Simulation summary

Crystal, Space group, experimental value, Functional, Result
IrPtZn2, P4/mmm, -, r2SCAN, Ir 5d PDOS at E_F (states/eV/Ir atom) 0.40; Pt 5d PDOS at E_F (states/eV/Pt atom) 0.21; Zn 3d PDOS at E_F (states/eV/Zn atom) 0.014
monoclinic K₃Ca₂NbO₆, "C2/m, No. 12", -, r2SCAN, average volume per atom 15 A^3/atom
K3Tl3NiBr8, R-3m, -, r2SCAN+U+rVV10, E_f -1.2 eV atom⁻¹
rhombohedral Sr₂BiIn₃O₈, "R3m, No. 160", -, r2SCAN, m* of holes parallel to the (001) plane 5.5 mₑ; hole eff. mass (c direction) 0.48 mₑ
rhombohedral Ti₂GaN, "R3m, No. 160", -, r2SCAN, L* 75; CIELAB a* 0.00; CIELAB b* -1; chroma in the CIE L*a*b* colour space 1
Cu6ZnO8, Fm-3m, -, r2SCAN, size of the Zn NMR quadrupolar coupling C_Q 3.28 MHz; position of the highest-frequency peak in the zinc NQR spectrum 0.968 MHz; principal EFG component V_zz at the O site -10.5 ×10²¹ V/m²; η_Q(O) 0.25; size of the O NMR quadrupolar coupling C_Q 6.51 MHz; position of the highest-frequency peak in the oxygen NQR spectrum 1.93 MHz
SrCaSi2, Pmc21, -, r2SCAN, L* 72; CIELAB a* -3; CIELAB b* 9; chroma in the CIE L*a*b* colour space 10
tetragonal AcScO₂Se, "P4mm, No. 99", -, r2SCAN, E_f -3.3 eV atom⁻¹
monoclinic Zn₂Cr₂O₇, "Cm, No. 8", -, r2SCAN+U, saturation magnetic polarisation J_s 0.18 T
monoclinic FeSi₂ (iron disilicide), "C2/m, No. 12", FeSi2 (Cmce): bulk modulus = 243.5 GPa, r2SCAN, bulk modulus B 176 GPa
monoclinic Ba₃Pt₂Sn₄, "C2/m, No. 12", -, r2SCAN, "Drude plasma frequency 2.96 eV; root-mean-square Fermi velocity 4.79 ×10⁵ m/s; figure of merit ρ_0λ 31.2 ×10⁻¹⁶ Ω m²; ω_p,min 0.96 eV; ω_p,max 3.90 eV; best-axis ρλ 17.1 ×10⁻¹⁶ Ω m²"
monoclinic RbKMnCl₄, "P2₁/m, No. 11", -, r2SCAN+U+rVV10, principal EFG component V_zz at the Rb site -1.68 ×10²¹ V/m²; η_Q(Rb) 0.38; size of the Rb NMR quadrupolar coupling C_Q 5.42 MHz; position of the highest-frequency peak in the rubidium NQR spectrum 2.78 MHz; principal EFG component V_zz at the K site -1.09 ×10²¹ V/m²; η_Q(K) 0.66
orthorhombic La₂Mg₃Sn₄, "Cmce, No. 64", -, r2SCAN, average volume per atom 27 A^3/atom
hexagonal Sc₆IrSn₂, "P6̄2m, No. 189", -, r2SCAN, wavelength of the dip in R(λ) 430 nm; reflectivity at the dip wavelength 38 %
cubic Y₄Bi₃, "I4̄3d, No. 220", -, r2SCAN+rVV10, computed energy gap 0.0 eV
monoclinic Tl₂InCrBr₆, "P2₁/c, No. 14", -, r2SCAN+U+rVV10, average QTAIM charge of Tl 0.71 e; average QTAIM charge of In 0.83 e; average QTAIM charge of Cr 1.45 e; average QTAIM charge of Br -0.62 e
monoclinic Zn₂MoO₄(TeO₃), "P2₁, No. 4", -, r2SCAN, 44 component of the elastic stiffness tensor in Voigt notation 28.4 GPa; 55 component of the elastic stiffness tensor in Voigt notation 25.2 GPa; 66 component of the elastic stiffness tensor in Voigt notation 29.8 GPa; 15 component of the elastic stiffness tensor in Voigt notation 8.2 GPa; 25 component of the elastic stiffness tensor in Voigt notation 10.4 GPa; 35 component of the elastic stiffness tensor in Voigt notation 9.9 GPa
monoclinic C₂H₄N₄O₃S, "P2₁/c, No. 14", -, r2SCAN+rVV10, E_hull 451 meV atom⁻¹; atomization energy per atom 4.18 eV atom⁻¹; theoretical density 1.90 g/cm³
rhombohedral Cs₂Zn₃NpF₁₂, "R3̄m, No. 166", -, r2SCAN+U, "unsigned on-site spin magnetic moment (Np, w/ SOC) 2.46 μ_B; net spin magnetic moment including spin–orbit interaction 2.87 μB per formula unit"
rhombohedral ErPuI₆, "R3̄, No. 148", -, r2SCAN+rVV10, c-axis electron effective mass 38 mₑ
triclinic MgTi₃V₅O₁₆, "P1, No. 1", -, r2SCAN+U, average volume per atom 11 A^3/atom
monoclinic Sr₄RhAg₂, "C2/m, No. 12", -, r2SCAN, average QTAIM charge of Sr 1.17 e; average QTAIM charge of Rh -2.31 e; average QTAIM charge of Ag -1.17 e
Y2AgAu3, P4mm, -, r2SCAN, imaginary part of the interband dielectric function at 0.5 eV 12; imaginary part of the interband dielectric function at 0.75 eV 9.9; imaginary part of the interband dielectric function at 1 eV 11; imaginary part of the interband dielectric function at 1.25 eV 15; imaginary part of the interband dielectric function at 1.5 eV 19; imaginary part of the interband dielectric function at 2 eV 20
pyrochlore Er₂Mn₂O₇, -, -, r2SCAN+U shifted to the HSE06 gap, α_direct at λ = 589 nm 0.00 per μm; theoretical maximum power conversion efficiency of a 0.5 μm thick solar cell from direct absorption 7.6 %